Simulation summary

When trigonal FrFeCr2O8 (#147) is calculated with r2SCAN+SOC, the orbital moment per Fe atom for M ∥ [1 0.02 0.01] is 0.013 Bohr magnetons and the orbital moment per Fe atom for M ∥ [0.48 1 0.09] is 0.013 Bohr magnetons. We ran r²SCAN on monoclinic Ba4Zn3Ga2 (#12) and found that its Vzz(Ga) is 4.72 ×10²¹ V/m², its EFG asymmetry (Ga) is 0.02, its Ga quadrupolar coupling constant CQ (absolute value) is 19.5 MHz and its max. NQR freq. (Ga) is 9.75 MHz.